At the HSE06 with independent particles level, orthorhombic TaON in Pbca (wavelength: 193) shows a linear absorption coefficient at a wavelength of 193 nm from HSE06 hybrid-functional bands of 114.19 per μm, a HSE06 high-frequency dielectric constant in the independent-particle approximation of 6.22 and an Abbe value based on the HSE06 electronic structure of 17.0.
At the HSE06 with independent particles level, RuSi7 in R-3 (wavelength: 193) shows a linear absorption coefficient at a wavelength of 193 nm from HSE06 hybrid-functional bands of 194.24 per μm and a HSE06 high-frequency dielectric constant in the independent-particle approximation of 22.61.
According to HSE06 with independent particles, monoclinic Mn3NbO8 in P2 (wavelength: 193) has a linear absorption coefficient at a wavelength of 193 nm from HSE06 hybrid-functional bands of 111.35 per μm and a HSE06 high-frequency dielectric constant in the independent-particle approximation of 6.20.
According to HSE06 with independent particles, monoclinic LuBi3O6 in P2/c (wavelength: 193) has a linear absorption coefficient at a wavelength of 193 nm from HSE06 hybrid-functional bands of 68.52 per μm and a HSE06 high-frequency dielectric constant in the independent-particle approximation of 4.66.
According to HSE06 with independent particles, AuScO2 in R-3m (wavelength: 193) has a linear absorption coefficient at a wavelength of 193 nm from HSE06 hybrid-functional bands of 51.50 per μm, a HSE06 high-frequency dielectric constant in the independent-particle approximation of 5.63 and an Abbe value based on the HSE06 electronic structure of 8.8.
According to HSE06 with independent particles, Mg3CdS4 in Pm-3m (wavelength: 193) has a linear absorption coefficient at a wavelength of 193 nm from HSE06 hybrid-functional bands of 99.96 per μm and a HSE06 high-frequency dielectric constant in the independent-particle approximation of 5.43.
According to HSE06 with independent particles, rhombohedral Cs6Si43H6 in R32 (wavelength: 193) has a linear absorption coefficient at a wavelength of 193 nm from HSE06 hybrid-functional bands of 175.19 per μm and a HSE06 high-frequency dielectric constant in the independent-particle approximation of 11.27.
According to HSE06 with independent particles, alpha-Fe2O3 in R-3c (wavelength: 193) has a linear absorption coefficient at a wavelength of 193 nm from HSE06 hybrid-functional bands of 89.34 per μm, a HSE06 high-frequency dielectric constant in the independent-particle approximation of 5.18 and an Abbe value based on the HSE06 electronic structure of 12.9. When Fe2O3 (R-3c) is measured, the electronic permittivity is 6.7 (α, along c, 298 K, infrared-active phonon modes).